Simulation summary

We ran r2SCAN on FeCoNi [No. 123] and found that its heat of formation is 0.0 eV atom⁻¹.
We ran r²SCAN+rVV10 on a nanosheet of MoTlOI4 [No. 5] (1-layer slab) (remark: not the ground state) and found that its heat of formation is -0.9 eV atom⁻¹.
We ran BEEF-vdW on Ti3MoC4 [No. 139] (remark: doubtful: it includes the strain energy of another functional's geometry) and found that its heat of formation is -0.7 eV atom⁻¹.
When a sheet of Hf2Ti2Se5Te3 [Pm] (1 layer) is calculated with r²SCAN+D3(BJ), the heat of formation is -1.1 eV atom⁻¹.
When BeCdSe2 [No. 26] is calculated with HSE06, the heat of formation is -0.8 eV atom⁻¹.
When Mg5In [No. 38] is calculated with PBEsol, the heat of formation is 0.0 eV atom⁻¹.
When Mg9Si5 [P63/m] is calculated with PET-MAD-S 1.6 (machine-learned potential), the heat of formation is -0.1 eV atom⁻¹.
When Pt6CuAgZn [No. 42] is calculated with r²SCAN+SOC (remark: doubtful: it includes the strain energy of another functional's geometry), the heat of formation is -0.1 eV atom⁻¹.